| Crystal | Symmetry | Method | Volume per atom [Å3/atom] |
|---|---|---|---|
| NaTlO2 | R-3m, no. 166 | r2SCANh | 13.3 |